Computed values

Within Boltzmann equation in r2SCAN, Cs2Cd2InAlTe6 (C2) is found to have a proportion of the phonon thermal conductivity due to interband tunnelling at 300 K in r2SCAN of 55 %, a lattice thermal conductivity anisotropy ratio κ_max/κ_min at 300 K (BTE, r2SCAN) of 2.27, a κ_lat along the lowest-conductivity axis (T = 300 K, BTE, r²SCAN) of 0.14 W/(m K), a mean relative phonon linewidth at 300 K (r2SCAN) of 7.6 % and a r2SCAN BTE lattice thermal conductivity at 300 K, averaged over x, y and z of 0.26 W/(m K). Within Boltzmann equation in r2SCAN, monoclinic BiGd₃O₃ (#12) is found to have a proportion of the phonon thermal conductivity due to interband tunnelling at 300 K in r2SCAN of 8.00 % and a mean relative phonon linewidth at 300 K (r2SCAN) of 3.2 %. Within Boltzmann equation in r2SCAN, monoclinic GaCdCuS₃ (#8) is found to have a proportion of the phonon thermal conductivity due to interband tunnelling at 300 K in r2SCAN of 2.00 %, a lattice thermal conductivity anisotropy ratio κ_max/κ_min at 300 K (BTE, r2SCAN) of 1.35, a κ_lat along the lowest-conductivity axis (T = 300 K, BTE, r²SCAN) of 5.36 W/(m K), a mean relative phonon linewidth at 300 K (r2SCAN) of 2.4 % and a r2SCAN BTE lattice thermal conductivity at 300 K, averaged over x, y and z of 6.22 W/(m K). Within Boltzmann equation in r2SCAN, monoclinic ordered Mg₀.₅Zn₀.₅Cl₂ (#14) is found to have a proportion of the phonon thermal conductivity due to interband tunnelling at 300 K in r2SCAN of 22 %, a lattice thermal conductivity anisotropy ratio κ_max/κ_min at 300 K (BTE, r2SCAN) of 1.87, a κ_lat along the lowest-conductivity axis (T = 300 K, BTE, r²SCAN) of 0.64 W/(m K), a mean relative phonon linewidth at 300 K (r2SCAN) of 4.6 % and a r2SCAN BTE lattice thermal conductivity at 300 K, averaged over x, y and z of 0.98 W/(m K). rhombohedral ordered In₁.₅Al₀.₅O₃ (#148) was studied in Boltzmann equation in r2SCAN, where its proportion of the phonon thermal conductivity due to interband tunnelling at 300 K in r2SCAN equals 4.00 %, its lattice thermal conductivity anisotropy ratio κ_max/κ_min at 300 K (BTE, r2SCAN) equals 1.21, its κ_lat along the lowest-conductivity axis (T = 300 K, BTE, r²SCAN) equals 11.24 W/(m K), its mean relative phonon linewidth at 300 K (r2SCAN) equals 1.7 % and its r2SCAN BTE lattice thermal conductivity at 300 K, averaged over x, y and z equals 12.82 W/(m K). tetragonal PbK₄Ge₃ (#82) was studied in Boltzmann equation in r2SCAN, where its proportion of the phonon thermal conductivity due to interband tunnelling at 300 K in r2SCAN equals 53 %, its lattice thermal conductivity anisotropy ratio κ_max/κ_min at 300 K (BTE, r2SCAN) equals 1.13, its κ_lat along the lowest-conductivity axis (T = 300 K, BTE, r²SCAN) equals 0.28 W/(m K), its mean relative phonon linewidth at 300 K (r2SCAN) equals 6.3 % and its r2SCAN BTE lattice thermal conductivity at 300 K, averaged over x, y and z equals 0.30 W/(m K).